Simulation summary

KLiTaNbSe6 in R3 was studied in PBEsol, where its hole mass (harmonic mean over directions) equals 0.696 m_e.
Within r2SCAN, InAlGa2O6 in Cm is found to have a hole mass (harmonic mean over directions) of 1.524 m_e.
KCaLuH6 in P-6m2 was studied in optB86b-vdW, where its hole mass (harmonic mean over directions) equals 0.815 m_e.
Ta3N5 in Imm2 was studied in r2SCAN, where its hole mass (harmonic mean over directions) equals 0.604 m_e.
Within r²SCAN+D3(BJ), SbI3 in P63 (-1.2% uniaxial deformation along [11-20]) is found to have a hole mass (harmonic mean over directions) of 3.609 m_e, an energy relative to the unstrained cell of 0.314 meV/atom and a uniaxial stress, positive in tension of -0.191 GPa.
CdHgZnS3 in Imm2 (+4.5% shear strain between [001] and [100]) was studied in PBE, where its hole mass (harmonic mean over directions) equals 0.212 m_e, its energy relative to the unstrained cell equals 4.291 meV/atom and its shear stress equals 1.268 GPa.
Within r²SCAN+D3(BJ), Hf2ZrTiO8 in I-4 (under biaxial strain of +2.4% in the (100) plane, other dimensions fixed) is found to have a hole mass (harmonic mean over directions) of 1.847 m_e, an energy relative to the unstrained cell of 16.92 meV/atom and a mean in-plane stress, positive in tension of 9.480 GPa.
In the lab, unstrained SiC (6H, P63mc) shows a hole mass of 1 m_e. 2H-SiC in P63mc (-0.8% biaxial strain in the (10-10) plane) was studied in revTPSS, where its hole mass (harmonic mean over directions) equals 0.735 m_e.
CaZnC2O6 in R-3 was studied in r2SCAN, where its hole mass (harmonic mean over directions) equals 2.292 m_e.
NaLi3H8N4 in C2 (under 1.5 GPa) was studied in r2SCAN (remark: doubtful), where its hole mass (harmonic mean over directions) equals 2.978 m_e.
otavite (CdCO3) in R-3c ((10-10)-plane biaxial strain: +0.75%) was studied in PBE (remark: doubtful), where its hole mass (harmonic mean over directions) equals 1.776 m_e.
Within r²SCAN+D3(BJ), HfSnS4 in P3m1 is found to have a hole mass (harmonic mean over directions) of 0.937 m_e, a shear modulus (Hill average) of 23.52 GPa, a Young's modulus (Hill average) of 58.36 GPa, an elastic constant C11 of 144.7 GPa and an elastic constant C12 of 32.74 GPa.
ordered Hf0.5Zr0.5O2 in P-4m2 (+1.6% uniaxial deformation along [110]) was studied in r2SCAN (remark: doubtful), where its hole mass (harmonic mean over directions) equals 1.545 m_e.
ordered Cd0.5Zn0.5Te in R3m was studied in PBEsol, where its hole mass (harmonic mean over directions) equals 0.162 m_e.
BaSrTi2O6 in Amm2 (-0.75% uniaxial deformation along [001]) was studied in LDA (remark: doubtful), where its hole mass (harmonic mean over directions) equals 1.216 m_e.
Al8Te3Se3S2 in Pm was studied in LDA, where its hole mass (harmonic mean over directions) equals 0.394 m_e.
Within PW91, a sheet of InSe (ε_biax = -0.75% in plane) is found to have a hole mass (harmonic mean over directions) of 3.775 m_e.
ordered W0.75Mo0.25Se2 in Pmm2 ((010)-plane biaxial strain: +3%) was studied in GFN1-xTB (tight binding), where its hole mass (harmonic mean over directions) equals 0.617 m_e, its energy relative to the unstrained cell equals 19.40 meV/atom and its mean in-plane stress, positive in tension equals 5.166 GPa.
Within PBE, Sn4PbSTe4 in R3m (remark: doubtful: the gap is so narrow that the bands may be inverted) is found to have a hole mass (harmonic mean over directions) of 0.090 m_e.
Within rSCAN, a sheet of CdSeMoO6 (ε_biax = +1.5% in plane) is found to have a hole mass (harmonic mean over directions) of 2.333 m_e.
Hf3SnO8 in Amm2 was studied in r2SCAN (remark: doubtful), where its hole mass (harmonic mean over directions) equals 1.531 m_e.
Within PBEsol, Mg2Zn2OF6 in Pmmn is found to have a hole mass (harmonic mean over directions) of 2.801 m_e.
Within optB88-vdW, SnPb3Te4 in R3m is found to have a hole mass (harmonic mean over directions) of 0.130 m_e.
YAlO3 in Imma was studied in LAK, where its hole mass (harmonic mean over directions) equals 1.047 m_e.
Within PBE, Pb2HfTiO6 in P4mm is found to have a hole mass (harmonic mean over directions) of 0.561 m_e.
Within rVV10, Ge3HfSn2O9 in P4mm (remark: doubtful) is found to have a hole mass (harmonic mean over directions) of 1.719 m_e.
Within PBE, BaCaSn2O6 in P4/mmm (remark: doubtful) is found to have a hole mass (harmonic mean over directions) of 1.081 m_e.
Within PBEsol, ordered Ge1.5Si1.5N4 in Pm (under biaxial strain of -1.5% in the (100) plane, other dimensions fixed) (remark: doubtful) is found to have a hole mass (harmonic mean over directions) of 1.629 m_e.
Al6PAs5 in Pm (-4.5% biaxial strain in the (001) plane) was studied in PBE, where its hole mass (harmonic mean over directions) equals 0.276 m_e.
Within LDA, ordered In0.25Ga0.75S in P3m1 is found to have a hole mass (harmonic mean over directions) of 0.318 m_e.
Within PBEsol, weberite-type Y3TaO7 in C2221 ([010] axis strained by +2%, remaining dimensions unchanged) is found to have a hole mass (harmonic mean over directions) of 1.808 m_e, an energy relative to the unstrained cell of 4.336 meV/atom and a uniaxial stress, positive in tension of 5.607 GPa.
Within r²SCAN+D3(BJ), In2Ga2SSe3 in P3m1 ((0001)-plane biaxial strain: -2%) is found to have a hole mass (harmonic mean over directions) of 0.466 m_e, an energy relative to the unstrained cell of 7.239 meV/atom and a mean in-plane stress, positive in tension of -2.239 GPa.